Calculations on Si in I4/mmm with DFT (PBEsol) yield a crystallographic density Dx of 3.280 g/cm^3, a nearest-neighbor distance averaged over all atoms of 2.611 Å, a length of lattice vector a of 3.300 Å, a c of 2.611 Å and a min. NN distance for Si of 2.611 Å. In the lab, Si (cubic, Fd-3m) shows a density of 2.328 g/cm³ (300 K).
With DFT (PBE), we obtain for RuSi in F-43m a crystallographic density Dx of 5.713 g/cm^3, a nearest-neighbor distance averaged over all atoms of 2.301 Å, a length of lattice vector a of 5.315 Å and a min. NN distance for Ru of 2.301 Å. Experimentally, RuSi (FeSi type, P213) has a density of 8.25 g/cm³.
Calculations on Pt4BC in I4/mmm, no. 139 with DFT (PBEsol) yield a crystallographic density Dx of 17.56 g/cm^3, a nearest-neighbor distance averaged over all atoms of 2.310 Å, a length of lattice vector a of 5.320 Å, a c of 5.367 Å and an average of the 4 shortest interatomic distances from the Pt site of 2.310 Å.
Calculations on AlIn3P4 in I-42m, no. 121 with DFT (PBEsol) yield a crystallographic density Dx of 4.293 g/cm^3, a nearest-neighbor distance averaged over all atoms of 2.440 Å, a length of lattice vector a of 5.767 Å and a c of 23.04 Å.
With DFT (PBE), we obtain for Co2NiMn in P4mm, no. 99 a crystallographic density Dx of 8.898 g/cm^3, a nearest-neighbor distance averaged over all atoms of 2.464 Å, a length of lattice vector a of 2.465 Å, a c of 14.22 Å and an average of the 8 shortest interatomic distances from the Ni site of 2.483 Å.
With r2SCAN meta-GGA, we obtain for Al3ScO6 in R-3, no. 148 a crystallographic density Dx of 3.763 g/cm^3, a nearest-neighbor distance averaged over all atoms of 1.879 Å, a length of lattice vector a of 4.997 Å, a c of 13.58 Å and an average of the 6 shortest interatomic distances from the Sc site of 2.094 Å.
With DFT (PBEsol), we obtain for AlGa2P3 in Cc, no. 9 a crystallographic density Dx of 3.550 g/cm^3, a nearest-neighbor distance averaged over all atoms of 2.357 Å, a length of lattice vector a of 6.673 Å, a cell length b of 11.56 Å, a c of 6.673 Å and a β (conventional cell) of 109.5 degrees.
With PBE+D3(BJ), we obtain for SbAlSe2Te in R3m, no. 160 a crystallographic density Dx of 5.694 g/cm^3, a nearest-neighbor distance averaged over all atoms of 2.733 Å, a length of lattice vector a of 3.949 Å, a c of 28.14 Å and an average of the 6 shortest interatomic distances from the Al site of 2.719 Å.
Calculations on PtTe2 in Pa-3, no. 205 with DFT (PBE) yield a crystallographic density Dx of 10.00 g/cm^3, a nearest-neighbor distance averaged over all atoms of 2.754 Å, a length of lattice vector a of 6.687 Å and an average of the 6 shortest interatomic distances from the Pt site of 2.754 Å. Measurements on PtTe2 (moncheite, P-3m1) find a density of 10.16 g/cm³.
Calculations on cubic CdTe (+0.5% biaxial strain in the (110) plane) with DFT (PBEsol) yield a crystallographic density Dx of 5.793 g/cm^3, a nearest-neighbor distance averaged over all atoms of 2.815 Å, a shortest center-to-vertex distance in the Cd coordination polyhedron of 2.815 Å, a maximum first-shell Cd–neighbour separation r_max of 2.818 Å and a strain component in the direction normal to (110) of -0.468 %. In the lab, unstrained CdTe (cubic, F-43m) shows a density of 5.85 g/cm³.
With DFT (PBE), we obtain for Mo3ZrN4 in P2/m, no. 10 a crystallographic density Dx of 8.521 g/cm^3, a nearest-neighbor distance averaged over all atoms of 2.189 Å, a length of lattice vector a of 5.023 Å, a cell length b of 2.928 Å, a c of 5.764 Å and a β (conventional cell) of 90.09 degrees.
With DFT (PBE), we obtain for PtK2H6 in Fm-3m, no. 225 (-1.2% biaxial strain in the (110) plane) a crystallographic density Dx of 3.450 g/cm^3, a nearest-neighbor distance averaged over all atoms of 1.923 Å, a shortest center-to-vertex distance in the K coordination polyhedron of 2.881 Å, a maximum first-shell K–neighbour separation r_max of 2.937 Å and a strain component in the direction normal to (110) of 0.920 %.